Zn in place of one Cu atom 1.0 Å below the Al-terminated θ-CuAl2(001) surface; rev-vdW-DF2 (remark: this method missed its lab check on pure metals); substitution energy (Zn taken from solid Zn, Cu returned to solid Cu): 0.49 eV; segregation energy (from the like site 3.5 Å deep, negative if this site is favored): -0.14 eV
one Sn-for-Al substitution 5.8 Å deep in RuAl(100) with Al termination; BEEF-vdW on rescaled rev-vdW-DF2 geometries (remark: the same calculation in rev-vdW-DF2 missed its lab check on pure metals); substitution energy (Sn taken from solid α-Sn, Al returned to solid Al): 1.40 eV